Calculated properties

trigonal Cs2KCu44Ag6 (No. 164) | DFT (PBEsol) | density 7.19 g/cm³ | energy above competing phases 41 meV/atom | states at Fermi level 0.34 per eV per atom
hexagonal Zr5ZnSb3 (No. 193) | DFT (r2SCAN) | density 7.80 g/cm³ | energy above competing phases -65 meV/atom | cohesive energy 4.99 eV/atom | states at Fermi level 0.42 per eV per atom
rhombohedral Zr11N12 (No. 166) | DFT (r2SCAN) | density 6.93 g/cm³ | cohesive energy 7.08 eV/atom | states at Fermi level 0.099 per eV per atom
orthorhombic Lu2HfO5 (No. 62) | DFT (r2SCAN) | density 9.58 g/cm³ | energy above competing phases 63 meV/atom | cohesive energy 7.45 eV/atom
LaB2C (Pmma) | DFT (r2SCAN) | density 5.52 g/cm³ | energy above competing phases 78 meV/atom | cohesive energy 6.45 eV/atom | states at Fermi level 0.30 per eV per atom
Y5Ge3C (P63/mcm) | DFT (PBEsol) | density 5.72 g/cm³ | states at Fermi level 0.81 per eV per atom
trigonal KAgSc2O4 (No. 164) | r2SCAN+rVV10 | density 4.61 g/cm³ | cohesive energy 5.79 eV/atom
monoclinic Al5O6 (No. 11) | DFT (r2SCAN) | density 3.23 g/cm³ | cohesive energy 6.01 eV/atom | states at Fermi level 0.072 per eV per atom
monoclinic CaNiGe2O6 (No. 15) | r2SCAN+U | density 4.79 g/cm³ | energy above competing phases 6 meV/atom
monoclinic Li2MgB4C4 (No. 11) | r2SCAN+rVV10 | density 2.28 g/cm³ | energy above competing phases 20 meV/atom | cohesive energy 5.88 eV/atom
orthorhombic Ca2FeScO5 (No. 26) | r2SCAN+U | density 3.57 g/cm³
trigonal Na2Ga2O(BO3)2 (No. 163) | DFT (r2SCAN) | density 3.33 g/cm³ | energy above competing phases 30 meV/atom | cohesive energy 5.37 eV/atom
monoclinic CsCu2Sb (No. 12) | r2SCAN+rVV10 | density 5.37 g/cm³ | energy above competing phases 163 meV/atom | cohesive energy 3.10 eV/atom | states at Fermi level 0.22 per eV per atom
monoclinic Ni3Ti5GeO15 (No. 4) | r2SCAN+U | density 4.49 g/cm³ | energy above competing phases 64 meV/atom
orthorhombic SrCaNi (No. 63) | BEEF-vdW | density 3.16 g/cm³ | states at Fermi level 0.72 per eV per atom
Y2Ni2O7 (Fd-3m) | r2SCAN+U | density 5.73 g/cm³ | energy above competing phases 69 meV/atom
orthorhombic Pt4AlSnGe2 (No. 36) | DFT (r2SCAN) | density 13.09 g/cm³ | energy above competing phases 37 meV/atom | cohesive energy 5.29 eV/atom | states at Fermi level 0.21 per eV per atom
NbPtSn (F-43m) | DFT (r2SCAN) | density 10.93 g/cm³ | energy above competing phases 160 meV/atom | cohesive energy 5.55 eV/atom | states at Fermi level 0.91 per eV per atom
orthorhombic NiCu2 (No. 71) | DFT (r2SCAN) | density 9.32 g/cm³ | energy above competing phases 44 meV/atom | cohesive energy 4.10 eV/atom | states at Fermi level 0.52 per eV per atom
cubic TlMg12Zn3Se16 (No. 217) | DFT (r2SCAN) | density 3.88 g/cm³ | energy above competing phases 37 meV/atom | cohesive energy 3.36 eV/atom
orthorhombic YIrB2 (No. 38) | DFT (r2SCAN) | density 8.41 g/cm³ | cohesive energy 6.53 eV/atom | states at Fermi level 0.196 per eV per atom
orthorhombic Y2Cu2O5 (No. 33) | r2SCAN+U+rVV10 | density 5.48 g/cm³ | energy above competing phases 23 meV/atom
orthorhombic Cu2MgSiO4 (No. 31) | DFT (r2SCAN) | density 4.52 g/cm³ | energy above competing phases 181 meV/atom | cohesive energy 5.12 eV/atom
trigonal InTe3 (No. 164) | r2SCAN+rVV10 | density 5.84 g/cm³ | energy above competing phases 122 meV/atom | cohesive energy 2.69 eV/atom | states at Fermi level 0.01 per eV per atom
trigonal Zr2CoAs2 (No. 164) | DFT (r2SCAN) | density 7.43 g/cm³ | cohesive energy 5.41 eV/atom | states at Fermi level 0.081 per eV per atom
triclinic Cs2TlBiS3 (No. 2) | r2SCAN+rVV10 | density 5.14 g/cm³ | energy above competing phases 63 meV/atom | cohesive energy 3.12 eV/atom
rhombohedral CaGeSi (No. 166) | r2SCAN+rVV10 | density 3.46 g/cm³ | energy above competing phases 20 meV/atom | cohesive energy 4.19 eV/atom | states at Fermi level 0.12 per eV per atom
TaMoN (P4/nmm) | rev-vdW-DF2 | density 13.05 g/cm³ | energy above competing phases 7 meV/atom | states at Fermi level 0.25 per eV per atom
hexagonal Ag35Se (No. 187) | DFT (r2SCAN) | density 10.18 g/cm³ | energy above competing phases 16 meV/atom | cohesive energy 2.85 eV/atom | states at Fermi level 0.26 per eV per atom
orthorhombic Mn2Rh3AgIn2 (No. 59) | DFT (r2SCAN) | density 9.88 g/cm³ | energy above competing phases 31 meV/atom | cohesive energy 4.20 eV/atom | states at Fermi level 0.31 per eV per atom
tetragonal lithium tellurate (Li2TeO4) (No. 91) | r2SCAN+rVV10 | density 4.57 g/cm³ | energy above competing phases -42 meV/atom | cohesive energy 4.18 eV/atom [lab value: density 4.48 g/cm³ (tetragonal, distorted inverse spinel, measured density)]
Co2TeO6 (P42/mnm) | r2SCAN+U | density 6.57 g/cm³